Simulation summary

| compound | space group | case | theory | result |
|---|---|---|---|---|
| RbSb2 | No. 227 | at the lattice parameters of KSb2 | DFT-PBEsol | average nearest-neighbor distance 3.404 Å; ⟨d⟩ from the Rb site to its 16 NNs 3.816 Å |
| ReMo3S5Se3 | No. 156 | (0001) biaxial strain, ε∥ = +1.6%, ε⊥ = 0 | PBE+D3(BJ) | average nearest-neighbor distance 2.449 Å; shortest center-to-vertex distance in the Re coordination polyhedron 2.390 Å; first-shell Re bond distance (max.) 2.390 Å |
| AlAuO2 | No. 194 | at the lattice parameters of AuGaO2 | DFT-PBE | average nearest-neighbor distance 2.041 Å; ⟨d⟩ from the Al site to its 6 NNs 1.999 Å |
| MgGe2TiTe5 | No. 156 | sheared by +2.25% between the [1-100] and [0001] axes | rev-vdW-DF2 | average nearest-neighbor distance 2.807 Å; shortest center-to-vertex distance in the Ge coordination polyhedron 2.824 Å; first-shell Ge bond distance (max.) 3.196 Å |
| TiNF | F-43m | on the lattice of ZrNF | DFT-PBEsol | average nearest-neighbor distance 2.231 Å; ⟨d⟩ from the Ti site to its 8 NNs 2.231 Å |
| TiTe2 | - | nanosheet | DFT-PBEsol | average nearest-neighbor distance 2.746 Å; thickness t measured between outermost atomic centres 3.501 Å; unit-cell edge length a 3.663 Å; ⟨d⟩ from the Ti site to its 6 NNs 2.746 Å |
| SnNbSe4 | - | nanosheet, at the lattice parameters of NbSnS4 | DFT-PBEsol | average nearest-neighbor distance 2.591 Å; thickness t measured between outermost atomic centres 3.265 Å; ⟨d⟩ from the Se site to its 3 NNs 2.634 Å |
| NbHf2TiO8 | No. 65 | (001) biaxial strain, ε∥ = +2.4%, ε⊥ = 0 | DFT-PBEsol | average nearest-neighbor distance 2.044 Å; shortest center-to-vertex distance in the Hf coordination polyhedron 2.059 Å; first-shell Hf bond distance (max.) 2.135 Å |
| Sc2GeSiO7 | No. 8 | at the lattice parameters of In2GeSiO7 | DFT-PBEsol | average nearest-neighbor distance 1.769 Å; ⟨d⟩ from the Sc site to its 6 NNs 2.148 Å |
| CuPt | No. 166 | at the lattice parameters of PtAu | DFT (r2SCAN) | average nearest-neighbor distance 2.831 Å; ⟨d⟩ from the Cu site to its 12 NNs 2.848 Å |
| V2O5 | No. 12 | at the lattice parameters of Nb2O5 | DFT-PBEsol | average nearest-neighbor distance 1.757 Å; ⟨d⟩ from the V site to its 6 NNs 2.006 Å |
| GeBi2S2Te2 | - | nanosheet, in-plane εxx = εyy = +0.5% | DFT-PBEsol | average nearest-neighbor distance 2.853 Å; thickness t measured between outermost atomic centres 10.38 Å; shortest center-to-vertex distance in the Ge coordination polyhedron 2.783 Å; first-shell Ge bond distance (max.) 2.783 Å |
| TiNiGeSi | Pm | +1.6% biaxial strain in the (001) plane, other dimensions held | DFT-PBEsol | average nearest-neighbor distance 2.436 Å; shortest center-to-vertex distance in the Ti coordination polyhedron 2.591 Å; first-shell Ti bond distance (max.) 3.310 Å |
| NbTaLa2O8 | No. 3 | uniaxial ε_[001] = +1%, ε⊥ = 0 | DFT-PBEsol | average nearest-neighbor distance 2.004 Å; shortest center-to-vertex distance in the Nb coordination polyhedron 1.856 Å; first-shell Nb bond distance (max.) 2.241 Å |
| InGaSe2 | - | sheet, +0.75% biaxial strain in its plane | DFT (r2SCAN) | average nearest-neighbor distance 2.570 Å; thickness t measured between outermost atomic centres 5.043 Å; shortest center-to-vertex distance in the Ga coordination polyhedron 2.518 Å; first-shell Ga bond distance (max.) 2.622 Å |
| MoW2Si6 | No. 21 | sheared by +4.5% between the [001] and [010] axes | DFT-PBEsol | average nearest-neighbor distance 2.535 Å; shortest center-to-vertex distance in the Si coordination polyhedron 2.531 Å; first-shell Si bond distance (max.) 2.681 Å |
| RhO2 | - | nanosheet, in-plane εxx = εyy = -2% | DFT-PBEsol | average nearest-neighbor distance 1.969 Å; thickness t measured between outermost atomic centres 1.908 Å; shortest center-to-vertex distance in the O coordination polyhedron 1.969 Å; first-shell O bond distance (max.) 1.969 Å |
| CoO2 | - | sheet, +3.2% uniaxial strain in its plane, at right angles to a shortest lattice vector | DFT-PBEsol | average nearest-neighbor distance 1.860 Å; thickness t measured between outermost atomic centres 1.837 Å; shortest center-to-vertex distance in the O coordination polyhedron 1.860 Å; first-shell O bond distance (max.) 1.886 Å; resulting in-plane strain in the transverse direction -1.045 % |
| SnGe7 | No. 215 | at the lattice parameters of SnSi7 | DFT-PBE | average nearest-neighbor distance 2.417 Å; ⟨d⟩ from the Ge site to its 4 NNs 2.419 Å |
| Ta2O5 | No. 25 | uniaxial ε_[001] = +1%, ε⊥ = 0 | DFT (r2SCAN) | average nearest-neighbor distance 1.939 Å; shortest center-to-vertex distance in the Ta coordination polyhedron 1.921 Å; first-shell Ta bond distance (max.) 2.387 Å |
| CoIr2Si6 | P-3m1 | on the lattice of CoNi2Si6 | DFT-PBEsol | average nearest-neighbor distance 2.265 Å; ⟨d⟩ from the Ir site to its 8 NNs 2.355 Å |
| Cd2SSe | No. 187 | (0001) biaxial strain, ε∥ = +2.4%, ε⊥ = 0 | DFT (r2SCAN) | average nearest-neighbor distance 2.833 Å; shortest center-to-vertex distance in the Cd coordination polyhedron 2.820 Å; first-shell Cd bond distance (max.) 3.377 Å |
| Zr3Hf2O10 | No. 139 | (001) biaxial strain, ε∥ = -1.5%, ε⊥ = 0 | DFT-PBE | average nearest-neighbor distance 2.183 Å; shortest center-to-vertex distance in the Hf coordination polyhedron 2.179 Å; first-shell Hf bond distance (max.) 2.179 Å |
| Co2Fe | No. 12 | uniaxial ε_[001] = +1.5%, ε⊥ = 0 | DFT-PBEsol | average nearest-neighbor distance 2.450 Å; shortest center-to-vertex distance in the Co coordination polyhedron 2.430 Å; first-shell Co bond distance (max.) 2.570 Å |
| RuPbO3 | No. 221 | at the lattice parameters of BaRuO3 | DFT-PBEsol | average nearest-neighbor distance 2.150 Å; ⟨d⟩ from the Pb site to its 12 NNs 2.808 Å |
| SbNbC2 | No. 186 | at the lattice parameters of SbVC2 | DFT (r2SCAN) | average nearest-neighbor distance 2.068 Å; ⟨d⟩ from the Nb site to its 4 NNs 2.055 Å |
| Al4Se3S | No. 156 | (0001) biaxial strain, ε∥ = +3%, ε⊥ = 0 | PBE+D3(BJ) | average nearest-neighbor distance 2.451 Å; shortest center-to-vertex distance in the Al coordination polyhedron 2.388 Å; first-shell Al bond distance (max.) 2.568 Å |
| MoO2 | - | nanosheet | DFT-PBE | average nearest-neighbor distance 2.041 Å; thickness t measured between outermost atomic centres 2.454 Å; unit-cell edge length a 2.826 Å; ⟨d⟩ from the Mo site to its 6 NNs 2.041 Å |
| TiHfPb2O6 | No. 87 | (001) biaxial strain, ε∥ = -2.25%, ε⊥ = 0 | DFT-PBE | average nearest-neighbor distance 2.101 Å; shortest center-to-vertex distance in the Ti coordination polyhedron 1.946 Å; first-shell Ti bond distance (max.) 1.994 Å |
| Al5P4As | R3m | on the lattice of Ga5P4As | DFT-PBE | average nearest-neighbor distance 2.392 Å; ⟨d⟩ from the Al site to its 4 NNs 2.404 Å |
| GaSc5N6 | No. 12 | at the lattice parameters of Sc5InN6 | DFT-PBEsol | average nearest-neighbor distance 2.228 Å; ⟨d⟩ from the Ga site to its 6 NNs 2.232 Å |
| Ti2ZrBa3O9 | No. 99 | (001) biaxial strain, ε∥ = -3.6%, ε⊥ = 0 | DFT-PBEsol | average nearest-neighbor distance 2.096 Å; shortest center-to-vertex distance in the Ba coordination polyhedron 2.723 Å; first-shell Ba bond distance (max.) 3.043 Å |